Simulation summary

At the PBE level, the (110) surface of rock-salt TiC (Fm-3m) (6.1 Å film) shows a WF of 3.66 eV. When it is measured, the work function is 3.7 eV ((110) face).
According to PBEsol, the (001) facet of Sc2AlN3 (I4/mmm, #139) (19.5 Å slab) has a WF of 3.11 eV.
At the PBEsol level, Sb_Ge in a sheet of GeSe (1 out of 16) shows a WF of 3.55 eV.
At the SCAN level, the (001) facet of B20 FeSi (6.6 Å slab) (remark: doubtful) shows a WF of 4.65 eV.
At the LDA level, the (0001) facet of alpha-Ti2O3 (9.3 Å slab) shows a WF of 3.41 eV. In experiments on Ti2O3 (R-3c), the work function is 3.9 eV (single crystal, (10-12) face, UHV cleaved).
According to LDA, the (001) facet of Ni3Sn4 (C2/m, #12) (14.9 Å slab) has a WF of 4.56 eV.
At the PBE+SOC level, a 2D form of ordered Hf0.5Ti0.5Se2 shows a WF of 5.31 eV.
At the PBEsol level, a (0001) film of Co (about 8 Å thick, with Fe for the outermost Co) shows a WF of 5.11 eV.
According to WC, the (001) surface of β-MoB (Cmcm) (6.1 Å film) has a WF of 4.35 eV.
At the PBE level, the (010) facet of C54-TiSi2 (10.3 Å slab) shows a WF of 4.61 eV. Experiment gives TiSi2 (Fddd) a work function of 4.1 eV.
At the r²SCAN level, the (11-20) facet of NiCuSb2 (P-3m1, #164) (8.1 Å slab) shows a WF of 4.60 eV.
According to PBEsol, the (010) facet of MgFeF4 (Cmmm, #65) (10.2 Å slab) has a WF of 4.39 eV.
At the PBEsol level, the (100) facet of Zr2Ti2NbN5 (C2/m, #12) (13.4 Å slab) shows a WF of 3.74 eV.
At the optB88-vdW level, a 2D form of HfSnS2Se2 (Pm, #6) (2 ML) (remark: doubtful) shows a WF of 6.24 eV.
At the PBEsol level, the (101) facet of Zr2Ni (I4/mcm, #140) (6.0 Å slab) shows a WF of 3.64 eV.
According to PBE, the (11-20) surface of Mn2NiAuSb2 (R3m) (8.6 Å film) has a WF of 4.21 eV.